First-principles data

| compound | symmetry | case | method | result |
|---|---|---|---|---|
| orthorhombic La8YIn2 | #71 | - | r²SCAN | nearest neighbours (La–La) 3.08 Å; nearest neighbours (La–In) 3.37 Å; nearest neighbours (La–Y) 3.57 Å |
| orthorhombic HfMnSi | #62 | - | r²SCAN | sizes of spin moments (with spin-orbit coupling, Mn) 3.05 μB |
| tetragonal YGa2Bi | #123 | - | r²SCAN | absorption of a small sphere in water (400 to 700 nm) 11 μm²/μm³; absorption of a small sphere in water (700 to 1350 nm) 2.6 μm²/μm³ |
| orthorhombic GdY2Mg3Ru2Pt | #38 | - | r²SCAN | electrons per atom (filled shells, Ru 4d) 7.8; band centre from the Fermi level (filled shells, Ru 4d) -1.59 eV; electrons per atom (filled shells, Pt 5d) 9.4; band centre from the Fermi level (filled shells, Pt 5d) -3.60 eV |
| Sc4Sb2N | I4/mmm | 121Sb Mössbauer spectrum | r²SCAN | isomer shift against InSb (Sb) 1.93 mm/s; quadrupole coupling (Sb) 1.32 mm/s; field gradient Vzz (Sb) -3.02 ×10²¹ V/m²; field gradient's asymmetry (Sb) 0.00 |
| monoclinic Rh6BSb2 | #12 | - | r²SCAN | states at the Fermi level 0.70 per eV per atom |
| orthorhombic CsNbB2O6 | #31 | - | r²SCAN | bulk modulus 57 GPa |
| triclinic C22H22Cl2CuN2O8S2 | #2 | - | r2SCAN+rVV10 | field gradient Vzz (N) -4.82 ×10²¹ V/m²; field gradient's asymmetry (N) 0.17; quadrupole coupling size (N) 2.38 MHz; highest NQR line (N) 1.89 MHz; field gradient Vzz (Cu) -10.7 ×10²¹ V/m²; field gradient's asymmetry (Cu) 0.12 |
| CsPbAsBr6 | P312 | - | r2SCAN+rVV10 shifted to the HSE06 gap | refractive index at long wavelengths 2.04; electronic permittivity 4.18; refractive index at 589 nm 2.16; birefringence at long wavelengths 0.036; birefringence at 589 nm 0.048; Abbe number 12 |
| trigonal Ge2PoO6 | #162 | - | r²SCAN | calculated least direct gap with spin-orbit coupling 2.09 eV |
| trigonal Ba3ScTi2O9 | #164 | - | r²SCAN | permittivity at 633 nm (ε1) 4.5; permittivity at 633 nm (ε2) 0.08 |
| hexagonal La3IrSn3Ge2 | #189 | - | r²SCAN | density 8.13 g/cm³ |